Simulation summary

When PtCu5Sn6 (space group C2/m, monoclinic) is calculated with PBEsol, the lattice constant a is 12.43 Å, the lattice constant b is 4.119 Å, the lattice constant c is 8.719 Å, the density is 9.117 g/cm³, the mean distance to the nearest neighbour is 2.582 Å and the β of the conventional cell is 90.42 °. When PdPtBr4 (space group Pc, monoclinic) is calculated with GLLB-SC (remark: doubtful), the hole mass (harmonic mean over directions) is 1.023 m_e.